Simulation summary

| Crystal | Symmetry | System | Theory | Remark | Result |
|---|---|---|---|---|---|
| amorphous In-Zn mixed oxide with a molar In-to-Zn ratio of 1:3 | - | O atom (bonded to 1 In and 3 Zn; to 1 In and 4 Zn without the defect; 3.22 Å from the defect) at an O vacancy (charge +2; the missing O was bonded to 2 In and 2 Zn; nearest metals In at 1.6 Å, Zn at 2.8 Å, In at 2.8 Å, Zn at 3.2 Å and Zn at 3.2 Å) | r²SCAN | not checked against measurements; a learned potential made the glass; includes a lasting rearrangement of the glass; without the cell's charged background, about 0.2 eV higher per unit of positive charge; with the core hole its sign may differ | initial-state O 1s binding-energy shift (relative to its element's mean in the defect-free film) 0.30 eV; initial-state O 1s binding-energy shift (relative to the same atom without the defect) 0.18 eV |
| Sc in place of Al paired with a vacancy of N at the 180° domain wall on (11-20) in wurtzite AlN | - | the armchair inversion boundary, charge +1, defect at (0.333, 0.667, 0) and (0.333, 0.667, -0.5) of the non-polar parent's cell, one defect per 107 Å² of wall | r²SCAN+rVV10 | - | shortest bond of Sc (at its best place at the wall) 1.98 Å; Bader charge of Sc (at its best place at the wall) 1.85 e; shortest bond of Sc (in its preferred domain) 2.02 Å; Bader charge of Sc (in its preferred domain) 1.80 e |
| Si-Si oxidation step for SiGeSn in aqueous H₂O₂ (cluster model: Si(SiH₃)(SnH₃)(OH)-SiH₃) | - | single-step oxidation in 1 M etchant, 3 extra water molecules treated explicitly | ωB97M-V/C-PCM//B3LYP-D4 | this method missed its lab check; probably too high, as this functional overestimates saddles with a long O-O bond | Gibbs energy of the transition state relative to the separated reactants (2 Si-O bonds form, Si-Si breaks, O-O breaks and 4 H transfers, 25 °C) 142.9 kJ/mol |
| reaction AlH(CH₃)I(a) → Al(CH₃)I(a) + H(a) on Al-terminated γ-TiAl(110) | - | - | r²SCAN+rVV10//rev-vdW-DF2 | this method puts whole depositions too far uphill; the slab's lower magnetic state isn't used | reaction energy (each species adsorbed separately) -0.54 eV |
| bare TiN(100) | - | reaction Mo(MeCp)(CO)2(NO) → Mo(MeCp)(CO)2* + NO* (Mo(MeCp)(CO)2(NO) = dicarbonyl(methylcyclopentadienyl)(nitrosyl)molybdenum), 1.16 nm² cell, gas at 10 Pa | transition-state theory on r²SCAN+rVV10 | this method missed its lab check on sticking probabilities; a structure isn't fully relaxed; with estimated vibrations | log10 of the prefactor of the reaction from the adsorbed state in s⁻¹ (250 °C) 13.2; log10 of the rate constant of the reaction from the adsorbed state in s⁻¹ (250 °C) -2.7 |
| diamond cubic Si | Fd-3m | Zn on Si's site next to Zn on Si's site, charge -1, spin 1/2, about C2h symmetry, nucleus: Zn with 3 Si at 2.33 to 2.38 Å and 1 Zn at 2.87 Å, part of the defect, 2.38 Å from the atom with the most spin, mean of 2 alike | r²SCAN on HSE06 geometries | probably depends on the cell's size | quadrupole coupling eQVzz/h of ⁶⁷Zn 59.5 MHz; net spin on the atom (in its Voronoi cell) 0.054 electrons |
| wz-AlN:B,Lu with 4.17% B and 4.17% Lu as percentages of all cation sites | - | σ = 0, single SQS configuration, Al₄₄B₂Lu₂N₄₈ | r²SCAN+rVV10 | - | effective coordination number of N 3.8; mean bond length of N 1.877 Å |
| tetragonal SrTiO3 | I4/mcm | vacancy of O next to a vacancy of Ti, charge -2, on the O site with 2 Ti at 1.96 Å and 4 Sr at 2.67 to 2.85 Å | r²SCAN | - | Bader charge of O (one atom 2.2 Å from the defect's centre) -1.22 e; Bader charge of O (mean over 3 atoms 2.3 Å from the defect's centre) -1.23 e; Bader charge of Sr (mean over 2 atoms 2.9 Å from the defect's centre) 1.61 e; Bader charge of Sr (mean over 2 atoms 3.0 Å from the defect's centre) 1.62 e; Bader charge of Ti (one atom 3.0 Å from the defect's centre) 2.18 e; Bader charge of O (one atom 3.1 Å from the defect's centre) -1.24 e |
| HfZrO4 | Pc | C on O's site next to Sr on Hf's site, polar orthorhombic phase, Hf and Zr in alternate (001) planes, charge +4, at a 3-fold site of O, C1 symmetry, local vibrational mode: the 2nd highest of 5 | HSE06 at r²SCAN's lattice | its lab check passed, but had no case like this; the structure changed as it relaxed | harmonic wavenumber 1493 cm-1 |
| vacuum-separated ZrO₂ (101) slab containing 12 cation planes and constructed from the non-centrosymmetric orthorhombic structure (space group Pca2_1) | - | polar direction c, 37 Å² surface cell with 1 H⁺ attached to the negative face and 1 OH⁻ to the positive face | LDA on r²SCAN+rVV10 geometries | not checked against measurements; rough, as the bare film leaves this phase | energy change from the bare film (per pair of charges put on the faces, taking up H2O, negative if favorable) -2.961 eV |
| amorphous Al₂O₃ surface with an OH density of 7.2 nm⁻² | - | reaction [C4H9O3P]H* + MoOCl4 → [C4H9O3P]MoOCl3* + HCl at a full inhibitor layer of butylphosphonic acid (bound by BuPO3H2 + OH* → PC4H10O3* + H2O; 5.4 per nm²), surface cell area 1.11 nm², p = 10 Pa | transition-state theory on rev-vdW-DF2//r²SCAN+rVV10 | not checked against measurements; from a constrained structure, not a true saddle; one patch of a glass that a learned potential made; the reference layer relaxed to a lower form; the slab has a lower form; the true top may be higher; with estimated vibrations | Arrhenius activation energy of the reaction from the adsorbed state (400 °C) 1.31 eV; log10 of the rate constant of the reaction from the adsorbed state in s⁻¹ (400 °C) 2.5; log10 of the reaction probability per collision (400 °C) -11.9 |
| the aqueous cleavage of the Si-F bond of Si(SiH3)3-F (a cluster model of silicon after a halogen's etch) by acid hydrolysis with H3O⁺ | - | 3 further explicit waters, etchant at 1 mol/L, direct path with no adduct | B3LYP-D4/C-PCM | this method missed its lab check; a structure keeps a stray imaginary mode; rough, as its top isn't a saddle; probably too high, as the hydronium must stay beside the bond | Gibbs energy rise at 25 °C (between the two points that set ωB97M-V's barrier) 95.0 kJ/mol |
| initially bare Ni(110), after adsorbing 1.5 H per nm² | - | 0.68 nm² cell | r²SCAN+rVV10 | its electronic state is in doubt | mean Bader charge (added H bonded to 3 Ni) -0.30 e; mean H-Ni bond length (added H bonded to 3 Ni) 1.707 Å |
| fragmentation of adsorbed CH₂NC into CH₂ and CN adspecies on Si-terminated CoSi₂(111) | - | - | rev-vdW-DF2 | - | N-C distance in the transition state (breaking bond) 2.11 Å; magnitude of the transition state's imaginary frequency (rigid slab) 436 cm-1; net Bader charge on the adsorbate in the transition state -1.40 e; zero-point correction to the forward barrier -0.09 eV |
| monoclinic HfO₂ | - | C dopant on an O site neighboring a N dopant on an O site, charge 0, spin 1/2, on the O site with 4 Hf at a mean 2.20 Å and the O site with 3 Hf at a mean 2.08 Å, about C1 symmetry, nucleus: Hf with 6 O at 2.02 to 2.36 Å and 1 C at 2.31 Å, 2.31 Å from the atom with the most spin | HSE06 | this charge is never the stable one; the isotropic part lacks core polarization | principal ¹⁷⁷Hf hyperfine value (smallest in size) -22.7 MHz; principal ¹⁷⁷Hf hyperfine value (middle in size) -28.0 MHz; principal ¹⁷⁷Hf hyperfine value (largest in size) -28.7 MHz |
| ZnO | P63mc | inversion domain boundary of the type IDB* on (10-10) | HSE06 on r²SCAN geometries | not checked against measurements | fault energy 151 mJ/m² |